First-principles data

Within DFT (r2SCAN), Ca2Se7O16 (P1, triclinic) (temperature: 300) is found to have a lattice thermal conductivity along the most conductive direction at room temperature (BTE, r2SCAN) of 0.79 W m⁻¹ K⁻¹, an average LTC at room temperature excluding isotope scattering, from r2SCAN Boltzmann transport calculations of 0.69 W m⁻¹ K⁻¹, a Γ_4ph/Γ_total of heat-carrying phonons at room temperature (r2SCAN, BTE) of 24.4 %, a MFP below which phonons contribute 50% of κ_lat at room temperature (r²SCAN, BTE) of 7.2 nm, a κL along a at room temperature (BTE, r2SCAN) of 0.69 W m⁻¹ K⁻¹ and a b-axis lattice thermal conductivity at room temperature from the Boltzmann transport equation with r2SCAN of 0.77 W m⁻¹ K⁻¹.

The (105) surface of LiNi2P2 (I4/mmm, tetragonal) (spin-restricted) was studied in DFT (r2SCAN), where its work function Φ equals 4.29 eV.

Within r²SCAN+rVV10, Ta5Se8 (Pmma, orthorhombic) (remark: the magnetic order is undecided) is found to have a largest local moment of 0.79 μ_B, a magnetization of 0.00 T, a magnitude of the spin polarization at the Fermi level of 0.00 % and an energy advantage of parallel spin alignment over the best alternative arrangement of -3 meV per magnetic atom.

Pt8AsS15 (P2/m, monoclinic) was studied in hybrid DFT (HSE06), where its calculated Eg^dir equals 1.53 eV.

The (10-13) surface of Zr7B2N6 (P-3m1, trigonal) was studied in DFT (r2SCAN), where its work function Φ equals 2.54 eV.

Within the Boltzmann equation for a metal (r²SCAN, scaled by Ziman's formula, with PBEsol's spin-orbit correction), Hf3ZrN4 (P63/mmc, hexagonal) is found to have a r2SCAN Ziman electron-phonon resistivity at 77 K, SOC-corrected where applicable of 6.60 μΩ·cm.

Within hybrid DFT (HSE06), YPaO4 (P4/mmm, tetragonal) (temperature: 300) is found to have a κL,c (300 K, BTE, HSE06) of 9.31 W m⁻¹ K⁻¹.

Within DFT (r2SCAN), MgGa12O19 (R-3, rhombohedral) is found to have a shear modulus of 84 GPa and a tensile modulus of 218 GPa.